- cyclo-CCCH(O)CCHCH adsorbed on Mo(111): rev-vdW-DF2 shortest O–Mo bond length between adsorbate and surface 2.08 angstrom, shortest C–Mo bond length between adsorbate and surface 2.13 angstrom, O–C bond distance in the adsorbate 1.44 angstrom, r_max(C–C), adsorbate-internal bonds 1.54 angstrom